DFT results

The band of the skeletal bend at O bonded to C and Ru (mixed with the skeletal bend at Ru bonded to four O; one mode per cell) at the reacting site after the step O-Ru(C5H5)* + HCOOH → O-Ru(O2CH)* + CpH (earlier: RuCp2 binds at O-H and loses Cp as CpH) on hydroxylated α-cristobalite SiO2(101) (single silanols, 4.9 OH/nm²) (1.6 nm² cell) was studied in PBEsol (remark: not checked against measurements; the product may have lower forms), where its absolute IR intensity A per cell (E-field perpendicular to the surface) equals 15 km/mol.